Calculated properties

scandium(III) selenide (P2_1/m) by DFT (r2SCAN) → lowest optical phonon at the zone centre (negative if imaginary) 61.49 cm⁻¹, mean lattice thermal conductivity at 300 K 3.655 W/(m K), mean lattice thermal conductivity at 300 K with a single isotope of each element 3.705 W/(m K)
Al2Cu2SeS3 (C2) by HLE17 → electron effective mass 0.26 m_e
HgCuInSiS4 (I-4), keeping the AgCuHgSiS4 lattice by HISS (remark: doubtful) → calculated smallest direct gap 1.335 eV
In3Ga2AlSb6 (P-4m2) by DFT (PBEsol) → shear modulus (Hill average) 22.94 GPa, Young's modulus (Hill average) 58.92 GPa, elastic constant C11 79.27 GPa, elastic constant C12 23.34 GPa, elastic constant C13 34.69 GPa, elastic constant C33 65.67 GPa
Ni5Ta (P-62m) by BEEF-vdW → volume 12.0 Å³/atom
ZrSn2S4Se2 (P3m1), -1.5% uniaxial strain along [11-20] by MACE-MPA-0+D3(BJ) (machine-learned potential) (remark: without LO-TO splitting) → highest zone-center phonon 341 cm-1
BiAu4In4Sb3 (P-43m) by DFT (PBEsol) → volume 25.0 Å³/atom
Mo2O2Br7Cl (P1) by rVV10 → bulk modulus 20 GPa
AgZn5Au2La4 (Fmm2) by HSE03 (remark: doubtful: the cell and its end members may not have kept one structure) → energy of mixing from La2AuAg3 and La2AuZn3 in the Pmm2 structure -5.908 meV/atom
Ti3Ir2AuGa2Al (Amm2) by hybrid DFT (HSE06) → volume 15.3 Å³/atom
La4Sc2O9 (P3m1) by DFT (r2SCAN) → volume 14.7 Å³/atom
Li2HgSiS3Se (Cm) by hybrid DFT (HSE06) → lowest optical phonon at the zone centre (negative if imaginary) 51.09 cm⁻¹